Computed values

Calculations on HfO2:Ca (Pca2₁, 3.12% cation-site substitution, 1.56% of O sites vacant for charge balance) (lattice-matched to the polar phase's (001) plane under 0% biaxial strain, own minimum-energy orientation, cation disorder from a single Hf31CaO63 SQS) with r2SCAN (remark: not checked against measurements) yield a shortest cell edge in the pseudocubic setting of 5.034 Å, a length of the middle pseudocubic axis of 5.078 Å and a longest pseudocubic lattice parameter of 5.251 Å.
Calculations on the aqueous complexation reaction [Pd(H2O)4]2+ + C6H5N3 = [Pd(C6H5N3)(H2O)3]2+ + H2O (ligand, in any protonation state: benzotriazole) with PBE0-D3(BJ)/SMD//B3LYP-D4 with no outer waters (remark: the same calculation in ωB97M-V/SMD missed its lab check; the method's mean absolute error on like measurements is 8.8 log units) yield a log10 of the association constant at 25 °C of 9.9.
Calculations on the reaction O-H* + Hf(MeCp)2Me2 → O-Hf(MeCp)2Me* + CH4 (Hf(MeCp)2Me2 = dimethylbis(methylcyclopentadienyl)hafnium) at a full inhibitor layer of acetic acid (bound by AcOH + OH* → C2H3O2* + H2O; 3.4 per nm²), less one molecule per cell, on amorphous SiO2 with 4.1 OH/nm² (at a gas pressure of 10 Pa, in a 1.45 nm² simulation cell) with transition-state theory on rev-vdW-DF2//r²SCAN+rVV10 (remark: not checked against measurements; an unconfirmed saddle; one patch of a glass that a learned potential made; the slab has a lower form; with estimated vibrations) yield an Arrhenius activation energy for reaction from the adsorbed state (250 °C) of 0.68 eV, a log10(k/s⁻¹) from the adsorbed state at 250 °C of 4.7, a lg(k_rev/s⁻¹), T = 250 °C of -11.7 and a log10 of the probability of reaction per gas-surface collision at 250 °C of -7.9.
With ωB97M-V//ωB97X-D3(BJ), we obtain for gaseous Cu(CO) (name: carbonylcopper) an energy of the relaxed cation relative to the cation at the neutral geometry of -0.29 eV.